PET-OMAD-S (machine-learned potential) predicts that monoclinic MgCd$_2$C$_3$N$_6$ (#12) has a bulk modulus B of 95 GPa.
DFT (PBEsol) gives orthorhombic SrPtZn$_2$Ga (#44) a bulk modulus B of 73 GPa.
r2SCAN meta-GGA predicts that monoclinic Ag$_2$Au$_2$Al (#12) has a bulk modulus B of 116 GPa.
DFT (PBEsol) predicts that orthorhombic K$_2$Li$_2$ZrTe$_4$ (#21) has a bulk modulus B of 14 GPa.
DFT (PBEsol) gives tetragonal CaPtN (#131) a bulk modulus B of 118 GPa.
r2SCAN meta-GGA predicts that PbSiO4 (C2221) has a bulk modulus B of 19 GPa.
DFT (PBEsol) predicts that SrCaTi2N4 (P4mm) has a bulk modulus B of 137 GPa.
PET-OMat-S (machine-learned potential) gives tetragonal CaCuNiP$_2$ (#119) a bulk modulus B of 107 GPa.
DFT (PBEsol) gives hexagonal Ti$_6$SnSb$_2$ (#189) a bulk modulus B of 122 GPa.
DFT (PBEsol) predicts that tetragonal W$_2$IrCu (#139) has a bulk modulus B of 300 GPa.
PET-OMAD-S+D3(BJ) (machine-learned potential) predicts that rhombohedral ScSiSe$_3$ (#148) has a bulk modulus B of 42 GPa.
DFT (PBEsol) gives MgYLu2O (P4/mmm) a bulk modulus B of 79 GPa.
HSE06 hybrid DFT predicts that cubic Rh$_7$Sn (#225) has a bulk modulus B of 261 GPa.
DFT-LDA gives rhombohedral ordered Ba$_{0.5}$Ca$_{0.5}$F (#166) a bulk modulus B of 54 GPa.
DFT-LDA predicts that cubic MgCuIn (#216) has a bulk modulus B of 72 GPa.
PET-OMat-S (machine-learned potential) predicts that YNiSi (P4/nmm) has a bulk modulus B of 98 GPa.